Calculated properties

compound & symmetry & case & functional & result \\
\hline
NbO & Pm-3m & +0.5% uniaxial strain along [111] & LAK & density of states within about 0.2 eV of the Fermi level 0.332 states/eV per atom; energy relative to the unstrained cell 0.246 meV/atom; uniaxial stress, positive in tension 1.443 GPa \\
tetragonal Co$_{8}$SiGe & P4/m, tetragonal & - & PET-OMat-S (machine-learned potential) & transverse speed of sound in a polycrystal 3.025 km/s; elastic Debye temperature 453.2 K \\